Calculated properties

At the PBE level, Nb3Mo2CN4 (Amm2, orthorhombic) (+1.5% (001) biaxial strain) shows an atomic volume of 10.9 Å³/atom. According to PW91, Ca2AlNbO6 (P4/mmm, tetragonal) has a calculated direct band gap of 1.695 eV. At the PBEsol level, ScGaAlN3 (Imm2, orthorhombic) shows a hole effective mass (harmonic mean over directions) of 0.481 m0. At the LDA level, a 2D form of CdTeMoO6 (uniaxially strained in-plane by -3%, normal to a shortest lattice vector) shows an ionisation energy of 8.22 eV. According to PBE+D3, GaAlO3 (R3m, rhombohedral) has an electron band mass of 0.32 m0. At the vdW-DF level, MoW2N3 (P-62c, hexagonal) (remark: doubtful: it includes the strain energy of another functional's geometry) shows an E_form of -0.30 eV/atom. According to PBE, a 2D form of PbO has an ionisation energy of 4.51 eV. According to WC, Fe4Co5Ni (P4/mmm, tetragonal) has a density of states N(E) averaged over approximately EF ± 0.2 eV of 0.885 states/eV per atom, an electron spin polarization in an energy window around EF of -66.37 % and a largest local magnetic moment (spin contribution) of 2.788 μB. At the PBEsol level, ZnHgF3 (R-3c) shows a density of states N(E) averaged over approximately EF ± 0.2 eV of 0.468 states/eV per atom. At the PBEsol level, MoV3Se8 (C2/m, monoclinic) shows a density of states N(E) averaged over approximately EF ± 0.4 eV of 0.616 states/eV per atom, an electron spin polarization in an energy window around EF of 4.13 % and a largest local magnetic moment (spin contribution) of 1.062 μB. At the PBE+D3(BJ) level, Ga2TeSe (R3m) (at 2 GPa) shows a volume change of -5.583 %. According to PBE, ordered CaZr0.5Hf0.5O3 (P4/mmm, tetragonal) has an E_form of -3.21 eV/atom. At the PET-OMat-S (machine-learned potential) level, a 2D form of GeSe shows an average in-plane Young's modulus of the sheet of 25.22 N/m. At the PBEsol level, BaMoS4 (I4_1/a, tetragonal) (remark: doubtful: the result may have an error that comes from the set-up or the analysis) shows an electron band mass of 1.45 m0. According to PBE0@PBE, Sn3Ge3N8 (R3) has a calculated direct band gap of 2.062 eV. According to PBEsol, Ca2ZrPbO6 (Fm-3m, cubic) has an electron band mass of 0.37 m0. According to PBE+D3(BJ), 3R-MoS2 (R3m, rhombohedral) has a lattice parameter a of 3.152 Å, a c lattice constant of 17.96 Å, a D_calc of 5.161 g/cm³, an average distance from each atom to its closest neighbor of 2.399 Å, a shortest bond length from Mo to its first coordination sphere of 2.398 Å and a largest Mo–ligand distance in the first coordination shell of 2.399 Å. Experiment gives it a = 3.16, c = 18.45 Å (rhombohedral) and a density of 5.0098 g/cm³ (3R, single crystal). According to PBE, ordered Y3Sc0.5In0.5N4 (P2/m, monoclinic) ((001)-plane biaxial strain: +1%, cell clamped out of plane) has an electron band mass of 0.25 m0. At the GFN1-xTB (tight binding) level, GeSi3 (Imm2) (+1% biaxial strain in the (010) plane) shows a lowest q = 0 optical phonon frequency ν_opt (minus sign if imaginary) of 69.03 1/cm. According to PET-OMAD-S (machine-learned potential), ordered Zr0.5Ti0.5Nb2N3 (C2, monoclinic) (remark: without LO-TO splitting) has a highest Γ-point phonon frequency of 605 1/cm. According to PBE, Ba2SnTiO6 (Fm-3m, cubic) has a D_calc of 6.508 g/cm³, an average distance from each atom to its closest neighbor of 2.184 Å, a lattice parameter a of 8.185 Å and a minimum pair distance r_min around Sn sites of 2.099 Å. At the LDA level, a 2D form of ordered BiScSe0.5Te2.5 (remark: doubtful) shows a conduction band minimum below the vacuum level of 4.55 eV. At the rev-vdW-DF2 level, ordered W0.5Mo0.5BiBr (P-6m2, hexagonal) shows a D_calc of 9.956 g/cm³, an average distance from each atom to its closest neighbor of 2.791 Å, a lattice parameter a of 3.316 Å, a c lattice constant of 15.02 Å and a mean distance d_avg of the 3 nearest atoms from the Bi site of 2.910 Å. At the optB88-vdW level, ReWS2Se2 (P-6m2, hexagonal) shows a density of states N(E) averaged over approximately EF ± 0.2 eV of 0.492 states/eV per atom, an electron spin polarization in an energy window around EF of 3.64 % and a largest local magnetic moment (spin contribution) of 0.243 μB. At the PBEsol level, MnFe2PdB2 (Cmm2, orthorhombic) ((100)-plane biaxial strain: +3%, cell clamped out of plane) shows an average distance from each atom to its closest neighbor of 2.208 Å, a shortest bond length from Fe to its first coordination sphere of 2.136 Å and a largest Fe–ligand distance in the first coordination shell of 2.871 Å. At the PBEsol level, Ti4VN5 (R-3m) (+1.5% biaxial strain in the (11-20) plane) shows a density of states N(E) averaged over approximately EF ± 0.2 eV of 0.466 states/eV per atom, a strain energy of 7.732 meV atom⁻¹ and an avg. in-plane stress (+ = tension) of 8.989 GPa. At the PBE level, TiFeGe (Ima2, orthorhombic) shows a largest local magnetic moment (spin contribution) of 1.310 μB. According to r2SCAN, Ag2H6SeSO10 (P1, triclinic) has an E_form of -0.92 eV/atom. According to PBEsol+D3(BJ), a 2D form of ordered Cd0.5Zn0.5Cl2 has an ionisation energy of 7.69 eV. At the PET-OMat-S (machine-learned potential) level, ordered Sc0.5In0.25Al0.25N (P3m1, trigonal) shows a bulk modulus B of 140 GPa. According to PBEsol, M'-type GdTaO4 (+2% (001) biaxial strain) has a largest local magnetic moment (spin contribution) of 6.786 μB, a strain energy of 7.334 meV atom⁻¹ and an avg. in-plane stress (+ = tension) of 4.883 GPa. At the LDA level, ScSbSe3 (R3m, rhombohedral) shows a single-crystal elastic constant C13 of 21.17 GPa, a single-crystal elastic constant C33 of 62.28 GPa, a single-crystal elastic constant C44 of 23.37 GPa and a νH of 0.241.